## Cu<sub>8</sub>SbAs<sub>3</sub> in Amm2, Sn on the As site (Sn<sub>As</sub>) (site 1 of 2), 1-in-6 replacement
GGA-PBE results
density of states within about 0.4 eV of the Fermi level: 0.320 states/eV per atom

## WGeSi, (110) thin film, thickness ≈ 14 Å
r²SCAN results
calculated band gap: 0.00 eV

## WMoN<sub>2</sub> in Cmce
GGA-PBE results
density of states within about 0.4 eV of the Fermi level: 0.396 states/eV per atom

## 3R-molybdenum diselenide, 2D form, 3-layer-thick film
PBE+D3(BJ) results
remark: doubtful
electron affinity: 3.95 eV

## ScVGe<sub>4</sub>(110) in F222, 4.3 Å thick film
GGA-PBEsol results
work function: 4.16 eV

## hexagonal tungsten carbide, neutral W monovacancy (V<sub>W</sub>), -3% biaxial strain in the (0001) plane, 36-atom supercell
GGA-PBE results
density of states within about 0.4 eV of the Fermi level: 0.247 states/eV per atom

## In<sub>2</sub>AlGaO<sub>6</sub> in R3, Zn on the In site (Zn<sub>In</sub>) (site 2 of 2), dopant: Zn, 12.5%
GGA-PBEsol results
net spin moment of the cell: 0.978 μB
largest spin moment on one atom: 0.084 μB

## InGa<sub>3</sub>P<sub>4</sub> in R3m, Sb on the P site (Sb<sub>P</sub>) (site 2 of 4), 1-in-16 replacement
rSCAN results
remark: doubtful: it includes the strain energy of another functional's geometry
substitution energy: 0.91 eV

## BiSc<sub>3</sub>Se<sub>2</sub>TeS<sub>3</sub>, 2D form
PBEsol0 results
calculated band gap: 2.42 eV

## Nb<sub>2</sub>SC MAX phase(11-20) in P6<sub>3</sub>/mmc, 8.2 Å thick film
GGA-PBEsol results
density of states within about 0.2 eV of the Fermi level: 0.536 states/eV per atom

## TaVO<sub>5</sub>(010) in P2<sub>1</sub>/m, 9.3 Å thick film
HSE06 results
electron affinity: 4.78 eV

## Ni<sub>4</sub>GeSi<sub>3</sub> in R3, Fe on the Ni site (Fe<sub>Ni</sub>) (next to 1 Ge, 6 Ni and 6 Si), dopant: Fe, 12.5%
GGA-PBEsol results
density of states within about 0.4 eV of the Fermi level: 0.364 states/eV per atom

## KO<sub>4</sub>Br in I4<sub>1</sub>/a
HSE06@PBE results
calculated smallest direct gap: 5.194 eV

## Pt<sub>2</sub>TeS<sub>3</sub> in P-3m1
rVV10 results
volume: 21.6 Å³ per atom

## Cd2SeTe in P3m1, (11-20) surface, 4.4 Å film
HSE06@PBE results
electron affinity: 3.26 eV

## AgAu7 in Fm-3m
GGA-PBE results
density of states within about 0.4 eV of the Fermi level: 0.294 states/eV per atom